DFT results

crystal; symmetry; system; method; result
FeRh2Al; P4/mmm; -; WC; orbital moment of the most magnetic element 0.059 μ_B
L12 AlCo3; -; -; PBEsol; orbital moment of the most magnetic element 0.083 μ_B
Co2GaGe; Fm-3m; +0.75% [111] uniaxial strain; PBEsol; "orbital moment of the most magnetic element 0.026 μ_B; strain energy 0.311 meV/atom; σ (uniaxial, tension positive) 1.138 GPa"
Rh2CoSn; I4/mmm; -; LDA; orbital moment of the most magnetic element 0.117 μ_B
Mn2FeAs; F-43m; +3% isotropic strain within the (110) plane; LDA; "orbital moment of the most magnetic element 0.018 μ_B; strain energy 22.08 meV/atom; mean in-plane stress σ_∥ (positive = tensile) 10.07 GPa"
MoRuCoAl; Pmmm; lattice fixed to that of TaRuCoAl; LDA; orbital moment of the most magnetic element 0.063 μ_B
FeZn2Ag; P4/mmm; -; PBEsol; orbital moment of the most magnetic element 0.061 μ_B
Co2PtPd; Pmmm; -; LDA; orbital moment of the most magnetic element 0.087 μ_B